DFT results

clean (111) facet of Pt, reaction C4H7O* → C4H6O + H* at a full inhibitor layer of butanal (bound by butanal → C4H7O* + ½ H2; 5.4 per nm²), 1.67 nm² supercell
functional: r²SCAN+rVV10
remark: the reference surface relaxed to a lower form
net Bader charge of the reacting Pt atom at the TS: 0.06 e
net Bader charge of the reacting H atom at the TS: 0.08 e